First-principles data

crystal; system; method; result
[Au(CH₃N₅)₂(OH)₂]⁺ cation in water; "square planar, singlet, ligand bound by 2 ring N, protonated at ring N ×2; ligand, in any protonation state: 5-aminotetrazolate"; B3LYP-D4/C-PCM with no outer waters; "bond length r(O-H) at the H bearing the most positive charge 0.972 angstrom; E_ZPE 418.5 kJ mol⁻¹; gold coordination number (CN) 4"
[Ca(C₅H₇O₂)(OH)(H₂O)₃](aq); "distorted octahedral, singlet, ligand bound by 2 carbonyl O; ligand, in any protonation state: acetylacetonate"; B3LYP-D4/C-PCM with no outer waters; "bond length r(O-H) at the H bearing the most positive charge 0.970 angstrom; E_ZPE 500.6 kJ mol⁻¹; calcium coordination number (CN) 6"
[Sr(H₃SiO₄)(OH)(H₂O)₆](aq); "distorted dodecahedral, singlet, ligand bound by 1 OH, protonated at O ×2 and coordinated O; ligand, in any protonation state: silicate"; B3LYP-D4/C-PCM with no outer waters; "bond length r(O-H) at the H bearing the most positive charge 0.970 angstrom; E_ZPE 521.8 kJ mol⁻¹; strontium coordination number (CN) 8"
aqueous [TaO(C6H5O7)(OH)2]²⁻; "distorted octahedral, singlet, ligand bound by 1 alcohol O and 2 carboxyl O, protonated at carboxyl O; ligand, in any protonation state: citrate"; B3LYP-D4/C-PCM with no outer waters; "bond length r(O-H) at the H bearing the most positive charge 0.969 angstrom; E_ZPE 384.2 kJ mol⁻¹; tantalum coordination number (CN) 6"
[Zr(C₆H₁₂NO₃)(OH)(H₂O)](aq); "distorted octahedral, singlet, ligand bound by 3 alcohol O and 1 amine N; ligand, in any protonation state: triethanolamine"; B3LYP-D4/C-PCM with no outer waters; "bond length r(O-H) at the H bearing the most positive charge 0.971 angstrom; E_ZPE 590.5 kJ mol⁻¹; zirconium coordination number (CN) 6"
aqueous [Fe(H3SiO4)(OH)(H2O)4]; "octahedral, quintet, ligand bound by 1 O, protonated at O ×3; ligand, in any protonation state: silicate"; B3LYP-D4/C-PCM with no outer waters; "bond length r(O-H) at the H bearing the most positive charge 0.971 angstrom; E_ZPE 412.0 kJ mol⁻¹; iron coordination number (CN) 6"
[Sc(C₆H₅O₇)(H₂O)₄](aq); "distorted pentagonal bipyramidal, singlet, ligand bound by 1 alcohol O and 2 carboxyl O, protonated at carboxyl O; ligand, in any protonation state: citrate"; B3LYP-D4/C-PCM with no outer waters; "bond length r(O-H) at the H bearing the most positive charge 0.971 angstrom; E_ZPE 565.9 kJ mol⁻¹; scandium coordination number (CN) 7"
aqueous [NbOBr(OH)2(H2O)2]; distorted octahedral, singlet; B3LYP-D4/C-PCM with no outer waters; "bond length r(O-H) at the H bearing the most positive charge 0.972 angstrom; E_ZPE 204.9 kJ mol⁻¹; niobium coordination number (CN) 6"
[Au(C₅H₇O₂)(OH)(H₂O)₂]⁺ cation in water; "square planar, singlet, ligand bound by 1 C; ligand, in any protonation state: acetylacetonate"; B3LYP-D4/C-PCM with no outer waters; "bond length r(O-H) at the H bearing the most positive charge 0.975 angstrom; E_ZPE 460.6 kJ mol⁻¹; gold coordination number (CN) 4"
[Sn(NH₃)(H₂O)₄]²⁺ dissolved in water; roughly square pyramidal, singlet; B3LYP-D4/C-PCM with no outer waters; "bond length r(O-H) at the H bearing the most positive charge 0.973 angstrom; E_ZPE 351.4 kJ mol⁻¹; tin coordination number (CN) 5"
aqueous [In(C3H4N2)2(OH)(H2O)3]²⁺; "octahedral, singlet, ligand bound by 2 ring N, protonated at ring N ×2; ligand, in any protonation state: pyrazole"; B3LYP-D4/C-PCM with no outer waters; "bond length r(O-H) at the H bearing the most positive charge 0.973 angstrom; E_ZPE 610.7 kJ mol⁻¹; indium coordination number (CN) 6"
[Ce(H₂PO₂)(H₂O)₇]²⁺ dissolved in water; "dodecahedral, doublet, ligand bound by 1 O; ligand, in any protonation state: hypophosphite"; B3LYP-D4/C-PCM with no outer waters; "bond length r(O-H) at the H bearing the most positive charge 0.971 angstrom; E_ZPE 511.5 kJ mol⁻¹; cerium coordination number (CN) 8"